Calculations on a C atom (in C16H41HfN4; bonded to 3 H and C; 3.0 Å above the adsorbate-free surface's top heavy atom; one of 7 alike) of reacted Hf(NEt2)4 (turned into C16H41HfN4 (with H from the slab, on O)) on α-cristobalite SiO₂(101) slab with single (Q3) silanols at a coverage of 4.9 nm⁻² (at a coverage of 0.61/nm²) with HSE06 ΔSCF on r2SCAN+rVV10 geometries (remark: not checked against measurements; other products may be lower) yield a core-level C 1s binding-energy shift (relative to C bonded to 3 H and C in gaseous Hf(NEt2)4) of -0.20 eV.
Calculations on a C atom (in C11H13Hf; bonded to H, 2 C and Hf, and to Ru of the surface; one of 2 alike) of reacted HfCp2Me2 (split into C11H13Hf (on Ru) and CH3 (on Ru)) on bare Ru(0001) (coverage 0.99 per nm²) with r2SCAN ΔSCF on r2SCAN+rVV10 geometries (remark: not checked against measurements; other products may be lower) yield a core-level C 1s binding-energy shift (relative to C bonded to H, 2 C and Hf in gaseous HfCp2Me2, after adding the adsorbate-free surface's work function) of -0.44 eV, an initial-state part of the C 1s shift (relative to C bonded to H, 2 C and Hf in gaseous HfCp2Me2, after adding the adsorbate-free surface's work function) of 2.04 eV and a final-state (screening) part of the C 1s shift (relative to C bonded to H, 2 C and Hf in gaseous HfCp2Me2, after adding the adsorbate-free surface's work function) of -2.48 eV.
With PBEsol ΔSCF on r2SCAN+rVV10 geometries, we obtain for a C atom (bonded to 2 H, C and Al; C-C 1.54 Å, C-Al 1.98 Å) of intact adsorbed AlEt3 on bare monoclinic HfO2(-111) (coverage 0.76 per nm²) (remark: not checked against measurements) a C 1s binding energy shift relative to C bonded to 2 H, C and Al in gas-phase triethylaluminum of -1.23 eV.
With RPBE ΔSCF on r2SCAN+rVV10 geometries, we obtain for a C atom (in C5H7O2; bonded to 3 H and C; one of 2 alike) of reacted acetylacetone (enol) (split into C5H7O2 (on Mo) and H (on Mo)) on Mo(110)-(2×1)-O (θ = 1/2, 3-fold hollow sites) (at a coverage of 0.89/nm²) (remark: not checked against measurements; other products may be lower) a core-level C 1s binding-energy shift (relative to C bonded to 3 H and C in gaseous Hacac, 1.49 Å from its heavy neighbour, after adding the adsorbate-free surface's work function) of -1.02 eV.